Simulation summary

HSE06 on r2SCAN geometries predicts that a Ga atom (bonded to 5 O at 1.82 to 2.22 Å) in amorphous Ga-Zn oxide (Ga:Zn = 2:1) (defect-free, quenched sample 3) (remark: such values missed their lab check; a learned potential made the glass) has a ⁷¹Ga QCC (C_Q) of -19.6 MHz.
rev-vdW-DF2 predicts that MoCl₅(ads) → MoCl₄(ads) + Cl(ads) on Mo(321) at a CH₃ precoverage of 7.2 nm⁻² (1.11 nm² surface supercell) (remark: the layer rearranges into a higher form than its reference, and a lower one may exist; the search may have missed a lower arrangement of the layer) has a molybdenum-chlorine distance in the activated complex (bond being broken) of 3.00 Å, a magnitude of the imaginary frequency at the transition state in the rigid-slab approximation of 65 cm⁻¹, a net adsorbate charge at the transition state from Bader analysis of -1.86 e and a zero-point energy correction to the forward activation energy of -0.01 eV.
LAK ΔSCF on r2SCAN geometries gives an O atom (neighbours In at 2.07 Å (which has 5 O), In at 2.15 Å (5 O), In at 2.21 Å (6 O), In at 2.30 Å (6 O)) in a-In₂O₃ (quenched sample no. 5, free of defects) (remark: not checked against measurements; a learned potential made the glass) an EB(O 1s) − ⟨EB(O 1s, defect-free film)⟩ of 0.22 eV.
PBEsol on r2SCAN geometries predicts that one impact of a neutral 50 eV Ar atom on fluorinated monoclinic HfO₂ ((-111) face) with 18.3 F per nm², after substitution of 2 F for O at 4.6 per nm² (polar angle 0°, aim 0.1 Å from highest Hf, trajectory clearing an F at 1.2 Å above the top by 1.35 Å and an F at 1.0 Å above the top by 1.67 Å, T_slab = 0 K) (remark: not checked against measurements; a longer run might end differently; one trajectory, not a mean) has a residual energy change ΔE (relaxed slab and departed species at rest minus unperturbed slab and free projectile) of 3.21 eV.
LAK with a full core hole on r2SCAN geometries gives an O atom (neighbours Ga at 1.82 Å (which has 4 O), Ga at 1.86 Å (4 O), In at 2.15 Å (6 O)) in amorphous InGaO_x (In/Ga = 1/1) (defect-free, melt-quenched sample 5, broadened by 1 eV, energy scale aligned to the experimental peak of ZnO) (remark: not checked against measurements; a learned potential made the glass) a X-ray absorption cross-section σ at O K-edge peak 1 of 3 of 0.89 Mb, an O K-edge absorption cross section at the 2nd of 3 peaks of 0.97 Mb and an oxygen K-edge X-ray absorption cross section at peak 3 of 3 of 0.71 Mb.
binary-encounter-Bethe (BEB) theory on Hartree-Fock orbitals with an ωB97M-V threshold predicts that gaseous MnCp(CO)2(OH2) (name: aquadicarbonyl(cyclopentadienyl)manganese) (remark: not checked against measurements) has a total ionisation cross section σ_ion for 8 eV electrons of 0.155 Å², a total ionisation cross section σ_ion for 10 eV electrons of 0.789 Å², a total ionisation cross section σ_ion for 12 eV electrons of 1.72 Å², a total ionisation cross section σ_ion for 15 eV electrons of 3.14 Å², a total ionisation cross section σ_ion for 20 eV electrons of 6.73 Å² and a total ionisation cross section σ_ion for 30 eV electrons of 13.3 Å².
DFT-HSE06 predicts that an H interstitial in amorphous In-Ga-Sn-Zn-O with atomic ratio In:Ga:Sn:Zn = 2:1:1:2 (145-atom model no. 4) (remark: a learned potential made the glass; the activation energy is too high, to judge by measurements on In-Ga-Zn oxides) has a percolation barrier for migration, referenced to the deepest site, charge +1 of 1.37 eV.
DFT-HSE06 predicts that Ce on Ga's site in GaAl3P4 [P-43m] (an ordered alloy, with the pure elements as reservoirs) (remark: a hybrid suits this metal reservoir poorly; not checked against measurements) has a defect formation energy with EF halfway between the VBM and CBM of -0.56 eV, a defect charge state q (EF at midgap) of 0.00 e and an E_f(q = 0, EF = E_VBM) of -0.56 eV.
ωB97M-V//r2SCAN+rVV10 gives SiH₂Cl₂ on an a-Ta₂O₅ surface with an OH density of 4.7 nm⁻² (0.79 intact molecules per nm²) (remark: not checked against measurements; one small patch, and a learned potential made the glass; the surface is metastable, as it has a lower form; at best metastable, as a reacted form is lower in r2SCAN+rVV10) an E_ads (negative for stable adsorption) of -0.96 eV.
HISS + transition-state theory with a kT/h prefactor gives an ordinary Ge-O bond near the interface of GeO₂ with Ge(001) (1.4 Å into the amorphous GeO2 from interface 1, total charge 0, reaction: Ge-O + H2 → Ge-H + H-O) (remark: one path at one site in one model; may include a change elsewhere in the stack; not checked against measurements) a log10(kf/s⁻¹) with zero-point energy correction at 125 °C of -8.3, a log10(kf/s⁻¹) with zero-point energy correction at 400 °C of 0.6, a log10(k_reverse [s⁻¹]) at 125 °C, incl. ZPE of -10.0 and a log10(k_reverse [s⁻¹]) at 400 °C, incl. ZPE of -0.4.
HSE06 ΔSCF on r2SCAN geometries gives the O atom (of those within 4 Å) whose 1s level changes most at an O vacancy holding two H (charge 0) in amorphous InGaO_x (In/Ga = 1/5) (remark: not checked against measurements; a learned potential made the glass; some sites include a lasting rearrangement of the glass) an O 1s XPS binding-energy shift from the element's mean in the defect-free film (8-site average) of -0.24 eV, a lowest of 8 site-resolved oxygen 1s binding-energy shifts, with the oxygen mean in the defect-free film taken as zero of -0.71 eV, a highest O 1s core-level shift among 8 sites, relative to the mean O 1s binding energy of the defect-free film of 0.57 eV and a site-to-site variation (1σ) in the O 1s core-level shift across 8 sites of 0.45 eV.
HSE06 on r2SCAN geometries predicts that an O atom (bonded to 1 Ga and 3 Zn; 2.65 Å from the defect) at an O vacancy (charge +2; the missing O was bonded to 1 In, 2 Ga and 1 Zn; nearest metals Zn at 2.2 Å, Ga at 2.3 Å, Ga at 2.4 Å, In at 2.5 Å and Zn at 3.4 Å) in amorphous phase of In-Ga-Zn-O with 3:1:2 cation stoichiometry (remark: such values missed their lab check; a learned potential made the glass) has a ¹⁷O quadrupole coupling constant (C_Q) of -3.83 MHz.
r2SCAN+rVV10//rev-vdW-DF2 gives the reaction AlH2(dmap)* → AlH(dmap)* + H* on Ni(111) (dmap: 1-dimethylamino-2-propoxide) (remark: this method puts whole depositions too far uphill) a reaction energy at infinite separation of the adsorbed species of 0.36 eV.
DFT-r2SCAN gives single hydrogen atom at an oxygen vacancy site in amorphous In-Sn-Zn oxide, cation ratio In:Sn:Zn = 1:1:1 (Fermi level at the conduction-band minimum, relative to ½O₂ and ½H₂) (remark: a learned potential made the glass; not checked against measurements) a site-to-site standard deviation of the formation energy in charge state +1 of 0.23 eV.
r2SCAN+rVV10//rev-vdW-DF2 gives the reaction AlH(CH3)2* → Al(CH3)2* + H* on Al-terminated γ-TiAl(110) precovered with 17.5 Al per nm² (1.37 nm² surface supercell) (remark: this method puts whole depositions too far uphill; an adsorbed state may be short-lived; the slab's lower magnetic state isn't used) a reaction energy at infinite separation of the adsorbed species of 0.36 eV.
rev-vdW-DF2 on r2SCAN+rVV10 geometries predicts that the reaction Si-O + CH3OH → Si-OCH3 + H-O of one molecule with one Si-O bond in porous organosilicate glass (SiCOH) with a CH3:Si ratio of 2:3 (Si₂₇C₁₈O₄₅H₅₄ model) (for one 1.61 Å Si–O bond chosen for its low-energy transition state, attacked Si coordinated by 4 O, leaving O by 2 Si, Si–O–Si angle 148°) (remark: not checked against measurements; the glass is a bond-switching model) has an energy of the pre-reaction complex relative to the gas-phase molecule and the bare glass of -0.25 eV.
DFT-r2SCAN gives an O atom (bonded to 3 In and 1 Zn; 3.96 Å from the defect) at interstitial H (charge +1; as a hydroxyl; nearest metals In at 2.6 Å, In at 2.6 Å, In at 2.8 Å, Zn at 2.9 Å and Zn at 3.1 Å) in amorphous In-Zn oxide (In:Zn = 1:1) (remark: such values missed their lab check; a learned potential made the glass) a ¹⁷O quadrupole coupling constant (C_Q) of 2.66 MHz and a quadrupolar asymmetry parameter ηQ of 0.79.
RPBE//rev-vdW-DF2 gives the reaction SiI* + H* → HI* + Si* on Mo/Si-terminated tetragonal MoSi2(110) (remark: not checked against measurements) a reaction energy at infinite separation of the adsorbed species of 0.78 eV.
binary-encounter-Bethe (BEB) theory on G0W0 levels//ωB97X-D3(BJ) predicts that gaseous ZnEtBr (name: bromo(ethyl)zinc) (remark: this method missed its lab check) has a maximum total EI cross section of 13.3 Å².
r2SCAN+rVV10 predicts that Pt(MeCp)Me3 adsorbed on 4H-SiC(0001), with one H on each top Si atom (coverage 1.02 per nm², intact) (remark: not checked against measurements) has an E_ads (negative for stable adsorption) of -0.45 eV.
DFT-HSE06 gives a Ga-vacancy complex in diamond-cubic germanium (lowest formation energy configuration for each q) (remark: the spin is unsure) an algebraically smallest eigenvalue of Pij, the elastic dipole tensor, in the -1 charge state with EF at the valence-band edge (positive if the crystal expands) of -7.4 eV, a middle eigenvalue of the elastic dipole tensor, charge state -1, EF at the valence band maximum (positive for lattice expansion) of -4.1 eV and a largest principal value of the elastic dipole tensor in charge state -1 with the Fermi level at the VBM (positive for lattice expansion) of -4.1 eV.
G0W0@ωB97X-D3(BJ)//ωB97X-D3(BJ) gives gaseous CH2Cl2 (name: dichloromethane) (remark: not checked against measurements) a binding energy of occupied level 6, counted from the highest, with levels of like energy grouped of 21.8 eV, a binding energy of occupied level 7, counted from the highest, with levels of like energy grouped of 25.3 eV and a binding energy of occupied level 8, counted from the highest, with levels of like energy grouped of 28.2 eV.
rev-vdW-DF2 gives SiH3SiHSiH3 adsorbed on Si-terminated CoSi2(111) precovered with 2.7 Me-amd per nm² (1.49 nm² cell, Me-amd: N,N'-dimethylacetamidinate) (remark: the layer has a lower arrangement that the search missed) a shortest Si-Co distance (adsorbate Si, surface Co) of 2.33 Å, a shortest Si-Si bond length at the adsorbate/surface interface of 2.71 Å, a longest Si-H bond length in the adsorbate of 1.54 Å and a maximum Si-Si bond length within the adsorbate of 2.40 Å.
LC-ωPBE-D3(BJ)/SMD//B3LYP-D4 predicts that the aqueous cleavage of the Si-O bond of Si(OSiH3)F2-OSiH3 (a cluster model of SiO2) by HF2⁻ (6 further explicit waters, etchant at 1 mol/L, an alternative to the lowest path found, associative path) (remark: this method missed its lab check) has a free energy of activation ΔG_act (25 °C, max. rise from reactants or any prior minimum) of 39.8 kJ/mol.